Simulation summary

| formula | symmetry | functional | result |
|---|---|---|---|
| BT2 | C2/m | r2SCAN shifted to the HSE06 gap | long-wavelength index of refraction 2.18; ε_inf 4.75; RI at 589 nm 2.25; long-wavelength Δn 0.029; birefringence at 589 nm 0.046; Abbe no. 22 |
| BiInCl4 | C2/c | r2SCAN shifted to the HSE06 gap+SOC | long-wavelength index of refraction 2.09; ε_inf 4.36; RI at 589 nm 2.25; long-wavelength Δn 0.105; birefringence at 589 nm 0.186; threshold energy for direct absorption of 1 per micrometer 2.48 eV |
| NbHgBr₆ | C2/m | r2SCAN+rVV10 shifted to the HSE06 gap | long-wavelength index of refraction 2.44; ε_inf 5.98; long-wavelength Δn 0.657; birefringence at 589 nm 4.914; threshold energy for direct absorption of 1 per micrometer 2.04 eV; theoretical absorption edge offset above Eg 0.11 eV |
| CdRbClF₂ | P4mm | r2SCAN shifted to the HSE06 gap | long-wavelength index of refraction 1.56; ε_inf 2.42; RI at 589 nm 1.57; long-wavelength Δn 0.048; birefringence at 589 nm 0.053; Abbe no. 49 |
| Na₂RbAsS₄ | I4̄2m | r2SCAN+rVV10 shifted to the HSE06 gap | long-wavelength index of refraction 1.96; ε_inf 3.85; RI at 589 nm 2.03; long-wavelength Δn 0.028; birefringence at 589 nm 0.031; Abbe no. 20 |
| TlSmP2Se6 | P21 | r2SCAN+rVV10 shifted to the HSE06 gap | long-wavelength index of refraction 2.77; ε_inf 7.65; RI at 589 nm 3.07; long-wavelength Δn 0.100; birefringence at 589 nm 0.102; threshold energy for direct absorption of 1 per micrometer 2.40 eV |
| CuCdCr4O8 | I-4m2 | r2SCAN+U shifted to the HSE06 gap | long-wavelength index of refraction 2.27; ε_inf 5.14; RI at 589 nm 2.63; long-wavelength Δn 0.167; birefringence at 589 nm 0.442; threshold energy for direct absorption of 1 per micrometer 2.29 eV |
| PaCrBiO₆ | P3̄1c | r2SCAN shifted to the HSE06 gap | long-wavelength index of refraction 2.47; ε_inf 6.09; RI at 589 nm 2.51; long-wavelength Δn 0.330; birefringence at 589 nm 0.445; threshold energy for direct absorption of 1 per micrometer 1.69 eV |
| UTlO₃Cl | P2₁/m | r2SCAN+rVV10 shifted to the HSE06 gap | long-wavelength index of refraction 2.04; ε_inf 4.15; RI at 589 nm 2.10; long-wavelength Δn 0.094; birefringence at 589 nm 0.114; Abbe no. 20 |
| Ba₄AsPCl₂ | P2/m | r2SCAN+rVV10 shifted to the HSE06 gap | long-wavelength index of refraction 2.35; ε_inf 5.52; RI at 589 nm 2.69; long-wavelength Δn 0.015; birefringence at 589 nm 0.017; threshold energy for direct absorption of 1 per micrometer 1.76 eV |
| CaTl₃Na₃Cl₈ | R3̄m | r2SCAN+rVV10 shifted to the HSE06 gap | long-wavelength index of refraction 1.81; ε_inf 3.27; RI at 589 nm 1.85; long-wavelength Δn 0.056; birefringence at 589 nm 0.061; Abbe no. 26 |
| Ru₂SrRb₂O₇ | I4/mmm | r2SCAN shifted to the HSE06 gap | long-wavelength index of refraction 2.58; ε_inf 6.68; RI at 589 nm 3.15; long-wavelength Δn 0.149; birefringence at 589 nm 0.571; threshold energy for direct absorption of 1 per micrometer 1.77 eV |
| UInS₄ | P2/m | r2SCAN+rVV10 shifted to the HSE06 gap | long-wavelength index of refraction 2.56; ε_inf 6.53; RI at 589 nm 2.75; long-wavelength Δn 0.294; birefringence at 589 nm 0.366; threshold energy for direct absorption of 1 per micrometer 2.84 eV |
| Na2CaCuBr5 | Cmc21 | r2SCAN+rVV10 shifted to the HSE06 gap | long-wavelength index of refraction 1.81; ε_inf 3.26; RI at 589 nm 1.84; long-wavelength Δn 0.014; birefringence at 589 nm 0.017; Abbe no. 31 |
| YbCsBr₃ | Pm3̄m | r2SCAN+rVV10 shifted to the HSE06 gap | long-wavelength index of refraction 1.76; ε_inf 3.08; RI at 589 nm 1.80; Abbe no. 19; threshold energy for direct absorption of 1 per micrometer 3.34 eV; theoretical absorption edge offset above Eg 0.35 eV |
| cubic copper oxoselenite | - | r2SCAN shifted to the HSE06 gap | long-wavelength index of refraction 2.04; ε_inf 4.14; RI at 589 nm 2.11; Abbe no. 17; threshold energy for direct absorption of 1 per micrometer 3.64 eV; theoretical absorption edge offset above Eg 0.00 eV |